When C on O's site next to Sc on Zr's site in monoclinic ZrO2 (space group P21/c) (charge +1, spin 1, on the O site with 3 Zr at a mean 2.09 Å, about C1 symmetry, nucleus: Zr with 6 O at 2.04 to 2.33 Å and 1 C at 2.46 Å, 2.46 Å from the atom with the most spin) is calculated with DFT-HSE06 (remark: the sign means little, as η is near 1), the quadrupolar coupling constant of ⁹¹Zr is -38.3 MHz and the quadrupolar asymmetry parameter η_Q is 0.94.